DFT results

## orthorhombic CaMg5Cu2 (010) surface in Immm, d_slab = 4.1 Å
DFT-r2SCAN results
surface energy γ: 0.83 J/m2

## monoclinic ordered Zr0.5Ti0.5Ge0.5Si1.5 (100) surface in C2, d_slab = 8.7 Å
DFT (LDA) results
remark: doubtful: it includes the strain energy of another functional's geometry
surface energy γ: 1.74 J/m2

## CsCl-type ErZn (110) surface, d_slab = 9.9 Å
MACE-MPA-0 (machine-learned potential) results
surface energy γ: 1.02 J/m2

## Fe8Co2Si in C2/m, (100) surface, 6.9 Å film
HISS results
remark: doubtful: it includes the strain energy of another functional's geometry
surface energy γ: 2.26 J/m2